Calculated properties

a single Nb adatom at a B step (with a triangular microfacet) of Pt(111) / transition-state theory on r²SCAN+rVV10 with PBEsol's prefactor (remark: this method missed its lab check on barriers; the adatom is metastable, as it's lower once it enters or rearranges the surface; the slab's magnetism may be an artefact; the prefactor is assumed, and may be tenfold off) / interlayer mass-transport rate per path, exchange mechanism, downward, at 25 °C 1.5e+11 s⁻¹
a single Al adatom at an A step (with a square microfacet), with W in every second site of its edge, of Al(111) / transition-state theory on PBEsol (remark: the same calculation in r2SCAN+rVV10 missed its lab check on barriers; the adatom is metastable, as it's lower once it enters or rearranges the surface; probably depends on the cell's size; the added element's arrangement is assumed; only a scale, as the barrier is under 3 kT) / interlayer mass-transport rate per path, exchange mechanism, downward, at 25 °C 2.8e+12 s⁻¹ / interlayer mass-transport rate per path, exchange mechanism, downward, at 100 °C 2.8e+12 s⁻¹ / interlayer mass-transport rate per path, exchange mechanism, downward, at 250 °C 3e+12 s⁻¹ / interlayer mass-transport rate per path, exchange mechanism, downward, at 400 °C 3e+12 s⁻¹
single Co atom adsorbed at the B step edge (triangular microfacet) of Zr(0001) / transition-state theory on PBEsol (remark: the same calculation in r2SCAN+rVV10 missed its lab check on barriers; a lower route may have been missed; relaxed in another spin state, of nearly the same energy; functionals disagree on its spin; the prefactor is assumed, and may be tenfold off) / interlayer mass-transport rate per path, exchange mechanism, downward, at 25 °C 1e+08 s⁻¹ / interlayer mass-transport rate per path, exchange mechanism, downward, at 100 °C 8.9e+08 s⁻¹ / interlayer mass-transport rate per path, exchange mechanism, downward, at 250 °C 1e+10 s⁻¹ / interlayer mass-transport rate per path, exchange mechanism, downward, at 400 °C 4e+10 s⁻¹
single Zn adatom at an A-type step on Zn(0001) / transition-state theory on PBEsol with r²SCAN+rVV10's prefactor (remark: the same calculation in r2SCAN+rVV10 missed its lab check on barriers; the prefactor is assumed, and may be tenfold off; only a scale, as the barrier is under 3 kT) / interlayer mass-transport rate per path, exchange mechanism, downward, at 100 °C 5.6e+10 s⁻¹ / interlayer mass-transport rate per path, exchange mechanism, downward, at 250 °C 1.2e+11 s⁻¹ / interlayer mass-transport rate per path, exchange mechanism, downward, at 400 °C 1.8e+11 s⁻¹